{"compound": "rhombohedral AlCdSbSe", "space_group": "R3m", "method": "HSE06+D3", "formation energy [eV per atom]": -0.46}
{"compound": "MoO3-II", "space_group": "P21/m", "method": "r2SCAN+rVV10", "formation energy [eV per atom]": -2.08, "lab value": "MoO3 (orthorhombic MoO3 type, Pnma): formation enthalpy -180.3 kcal/mol (298 K)"}
{"compound": "orthorhombic WLa2N3", "space_group": "Immm", "method": "DFT (r2SCAN)", "formation energy [eV per atom]": -1.27}
{"compound": "tetragonal Hg2Ru6Ta11", "space_group": "P4/nmm", "method": "DFT-PBEsol", "formation energy [eV per atom]": -0.23}
{"compound": "tetragonal W5Ti25N29", "space_group": "P4/m", "method": "DFT (r2SCAN)", "formation energy [eV per atom]": -1.65}
{"compound": "tetragonal Cr16CdBi2PbAg4O56", "space_group": "I4", "method": "DFT (r2SCAN)", "formation energy [eV per atom]": -1.56}
{"compound": "Pb5Sn5Se9S", "space_group": "P4/m", "method": "vdW-DF3-opt2", "formation energy [eV per atom]": -0.50}
{"compound": "MgSnO2(OH)2", "space_group": "C2/m", "method": "DFT (r2SCAN)", "formation energy [eV per atom]": -1.86}